DFT results

When ScGaO3 (R3c) is calculated with SevenNet-0 (machine-learned potential), the formation energy referenced to the R-3c phases of Sc2O3 and Ga2O3 is 23.47 meV/atom.